Computed values

Al2CuRu in R3m, keeping the AgCuAl2 lattice by r²SCAN -> resistivity times mean free path, ρλ (along c) 8.871 10⁻¹⁶ Ω m²
KH2N in Cm by HSE06 -> computed smallest direct gap 3.349 eV
SnAgPd2 in Fm-3m by LAK -> volume 18.1 Å³/atom
CuTi2Zr3 in P4/mmm by HSE06 -> volume 19.4 Å³/atom
Al2NiTi in Cmcm by r²SCAN (remark: doubtful: the average over energy may be far from the value at the Fermi level itself, and can even change the other way) -> density of states within about 0.2 eV of the Fermi level 0.518 states/eV per atom
LaSr2Ba in P4/mmm by PBEsol -> lowest optical phonon at the zone centre (negative if imaginary) 32.38 cm⁻¹
Ti5Cr in P4/mmm by mBEEF -> computed band gap 0.00 eV
Al3BP3Sb in Amm2 by HSE06 (remark: without LO-TO splitting) -> top optical phonon 612 cm-1
GaZn2LiSe4 in I-42m by HISS -> bulk modulus 55 GPa
K4TeSe in P4/mmm, keeping the Rb4TeSe lattice by PBEsol+D3(BJ)-ATM (remark: without LO-TO splitting) -> top optical phonon 137 cm-1
CaSrO2 in R-3m by evGW@r²SCAN -> computed band gap 6.33 eV
ScGaAl2N4 in Pmm2, +1.5% biaxial strain in the (001) plane by PBEsol on HSE06 bands + spin-orbit coupling -> electron mobility at 300 K (mean over directions) 381.0 cm²/(V s), electron mobility at 300 K (in the strained plane, on average) 381.0 cm²/(V s), electron mobility at 300 K (normal to the strained plane) 381.2 cm²/(V s), hole mobility at 300 K (mean over directions) 14.12 cm²/(V s), hole mobility at 300 K (in the strained plane, on average) 16.83 cm²/(V s), hole mobility at 300 K (normal to the strained plane) 8.694 cm²/(V s)